At the HSE06 hybrid DFT level, the v_{O}–Li_{Zn} pair in monoclinic IGZO (space group No. 10) (ordered cation arrangement, most stable geometry at each charge q) (remark: not checked against measurements) shows an E_f(strained) − E_f(unstrained) for q = -1 at E_F = E_VBM, hydrostatic ΔV/V_0 = -1.5% of -71 meV, an E_f(strained) − E_f(unstrained) for q = -1 at E_F = E_VBM, hydrostatic ΔV/V_0 = +1.5% of 50 meV, a strain-induced shift in formation energy under -2% in-plane biaxial strain on (001), q = -1, E_F = E_VBM of -41 meV, a strain-induced shift in formation energy for charge state q = -1 with E_F at the valence band maximum, uniaxial stress along [100], ε = -1% of -21 meV and a strain-induced shift in formation energy for charge state q = -1 with E_F at the valence band maximum, uniaxial stress along [100], ε = +1% of 10 meV.
At the r2SCAN ΔSCF on r2SCAN+rVV10 geometries level, a surface O atom (bonded to Si, and to Si of the adsorbate; 0.4 Å below the adsorbate-free surface's top heavy atom) beside the adsorbed product of the step O-SiPh(OMe)2* + H2O → O-SiPh(OH)(OMe)* + MeOH (earlier: SiPh(OMe)3 binds at O-H and loses OMe as MeOH) on (101) surface of α-cristobalite SiO2 with a single-silanol density of 4.9 nm⁻² (adsorbed at an areal density of 0.61/nm²) (remark: its lab check passed, but had no case like this; the product may have lower forms) shows an O 1s core ionization energy (relative to the vacuum level of the surface with no adsorbate, calibrated using one experimental peak) of 537.79 eV, an O 1s binding energy shift relative to the substrate peak of -0.18 eV, an initial-state O 1s chemical shift referenced to the substrate signal of -0.06 eV and an O 1s XPS shift due to final-state effects, measured from the substrate's own peak of -0.12 eV.